* Be6Al6C3Se5S4 [P-4m2]: r2SCAN enthalpy of formation -0.81 eV per atom
* WB3 [P-3m1]: r2SCAN enthalpy of formation -0.30 eV per atom
* InBi [I41md]: r2SCAN enthalpy of formation 0.10 eV per atom
* Sc2ZrTe3 [R-3m]: r²SCAN+rVV10 enthalpy of formation -1.19 eV per atom
* CuHgCd2AlTe5 [P1]: r²SCAN+rVV10 enthalpy of formation -0.39 eV per atom
* Hf4Ni4GaGe2Sb [I-42m]: r2SCAN enthalpy of formation -0.75 eV per atom
* Rb12Th6Se19 [P-1]: r²SCAN+rVV10 enthalpy of formation -1.75 eV per atom
* Fe6Ga2GeAsTe6 [P3m1]: r2SCAN enthalpy of formation -0.15 eV per atom
* Ba2HfS4 [I4/mmm]: r²SCAN+rVV10 enthalpy of formation -2.26 eV per atom
* CuAsS2 [R-3]: r²SCAN+rVV10 enthalpy of formation -0.17 eV per atom
* HoCo2B2 [I4/mmm]: r2SCAN enthalpy of formation -0.55 eV per atom
* AgBi4Te2 [R3m]: r²SCAN+rVV10 enthalpy of formation -0.09 eV per atom
* AgBiSe2 [Fd-3m]: r²SCAN+rVV10 enthalpy of formation -0.33 eV per atom [expt.: AgBiSe2 (P-3m1): formation enthalpy -94.1 kJ/mol (298 K, EMF)]
* Y4GaS3 [I4/mmm]: r2SCAN enthalpy of formation -1.94 eV per atom
* Bi2Hg2TaO4F4 [P21/c]: r²SCAN+rVV10 enthalpy of formation -2.13 eV per atom
* Zr5Cl4 [P-3m1]: r2SCAN enthalpy of formation -1.34 eV per atom
* Sc4TaN5 [C2/m]: r2SCAN enthalpy of formation -2.04 eV per atom
* AgHg2GaS4 [I-42m]: r²SCAN+rVV10 enthalpy of formation -0.41 eV per atom
* Ba4In2O7 [Cmcm]: r²SCAN+rVV10 enthalpy of formation -2.44 eV per atom
* full-Heusler ScCo2Sn: r2SCAN enthalpy of formation -0.36 eV per atom
* InGaTe2 [I4/mcm]: HSE06+D3 enthalpy of formation -0.35 eV per atom
* LiRaN [P213]: r²SCAN+rVV10 enthalpy of formation -0.43 eV per atom
* ScCoGe [P-62m]: r2SCAN enthalpy of formation -0.67 eV per atom
* MgBe2S3 [P3m1]: HSE06 enthalpy of formation -1.21 eV per atom
* delafossite LaCuO2 [R-3m]: r²SCAN+U enthalpy of formation -2.57 eV per atom
* Ag6MgGe2O6 [P-31m]: r2SCAN enthalpy of formation -1.20 eV per atom
* D019 Ti3In [P63/mmc]: PBEsol enthalpy of formation -0.16 eV per atom
* fcc Ga, nonmagnetic calculation: r2SCAN enthalpy of formation 0.14 eV per atom
* Ca2Cu3O4Cl2 [I4/mmm]: r²SCAN+U enthalpy of formation -1.77 eV per atom
* NaScTi2O6 [Pmc21]: PBE0 enthalpy of formation -3.16 eV per atom
* α-NF3 [Pnma]: r²SCAN+rVV10 enthalpy of formation -0.57 eV per atom
* MoSe2 [R3m]: HSE06+D3 enthalpy of formation -0.76 eV per atom [expt.: MoSe2 (P63/mmc): formation enthalpy -0.8098 eV/atom (298 K, fluorine combustion calorimetry)]